TaTi3C2Si2 [Pmm2] was studied in HSE06, where its E$_{form}$ equals -0.3 eV per atom.

Within PBEsol, BeZn3Se4 [P-43m] is found to have an E$_{form}$ of -0.7 eV per atom.

tetragonal AuNbTiSc [P4mm, No. 99] was studied in rSCAN (remark: doubtful: it includes the strain energy of another functional's geometry), where its E$_{form}$ equals -0.3 eV per atom.

triclinic Ga$_{3}$AlTe$_{6}$ [P1, No. 1] was studied in rSCAN (remark: doubtful: it includes the strain energy of another functional's geometry), where its E$_{form}$ equals -0.4 eV per atom.

monoclinic Ga$_{2}$SbAs [Cm, No. 8] was studied in r²SCAN, where its E$_{form}$ equals -0.2 eV per atom.

Ti2IrAl5 [C222] was studied in WC (remark: doubtful: it includes the strain energy of another functional's geometry), where its E$_{form}$ equals -0.5 eV per atom.

orthorhombic Al$_{5}$Rh$_{3}$ [Fmm2, No. 42] was studied in LAK (remark: doubtful: it includes the strain energy of another functional's geometry), where its E$_{form}$ equals -0.7 eV per atom.

trigonal LaSrNaBr$_{6}$ [P3, No. 143] was studied in HSE06, where its E$_{form}$ equals -2.2 eV per atom.

monoclinic WYN$_{3}$ [Pm, No. 6] was studied in HSE06 (remark: doubtful: it includes the strain energy of another functional's geometry), where its E$_{form}$ equals -1.0 eV per atom.

Within PET-OMat-S (machine-learned potential), monoclinic Ag$_{5}$Ge [C2/m, No. 12] is found to have an E$_{form}$ of 0.0 eV per atom.

Within r²SCAN, rhombohedral HfBaSe$_{3}$ [R$\bar{3}$c, No. 167] is found to have an E$_{form}$ of -1.9 eV per atom.

Within PET-MAD-S 1.6 (machine-learned potential), Mo2CSi [Pmm2] is found to have an E$_{form}$ of 0.0 eV per atom.

Within LDA, tetragonal AlZn$_{2}$AgO$_{4}$ [I$\bar{4}$2m, No. 121] is found to have an E$_{form}$ of -2.0 eV per atom.

Within BEEF-vdW, rhombohedral Ga$_{2}$InB$_{2}$As$_{5}$ [R3m, No. 160] is found to have an E$_{form}$ of 0.1 eV per atom.

Within r²SCAN, Li2BaTe2 [P-3m1] is found to have an E$_{form}$ of -1.6 eV per atom.

Within HSE06, rhombohedral Ga$_{2}$Zn$_{6}$Ca$_{3}$Sr [R3m, No. 160] is found to have an E$_{form}$ of -0.3 eV per atom.

Within r²SCAN, tetragonal Zn$_{5}$CuNi$_{2}$ [I4/mmm, No. 139] is found to have an E$_{form}$ of -0.2 eV per atom.

Within rev-vdW-DF2, Zn2PbSiSbP3 [P1] (remark: doubtful: it includes the strain energy of another functional's geometry) is found to have an E$_{form}$ of 0.0 eV per atom.

Within PET-OMAD-S+D3(BJ) (machine-learned potential), monoclinic CdSbBr [P2$_{1}$/m, No. 11] is found to have an E$_{form}$ of -0.4 eV per atom.

Within PET-OMat-S (machine-learned potential), Be2Mg2SeTe3 [R3m] is found to have an E$_{form}$ of -0.7 eV per atom.

MnWB4 [Immm] was studied in PBEsol, where its E$_{form}$ equals -0.2 eV per atom.

Within RPA@r2SCAN, LiRb2N [P-4m2] is found to have an E$_{form}$ of 0.6 eV per atom.

Within SevenNet-l3i5 (machine-learned potential), tetragonal yttrium selenide fluoride (YSeF) [P4/nmm, No. 129] is found to have an E$_{form}$ of -2.9 eV per atom.

Within vdW-DF-C09, orthorhombic Cu$_{2}$LiRbBr$_{4}$ [I222, No. 23] is found to have an E$_{form}$ of -1.2 eV per atom.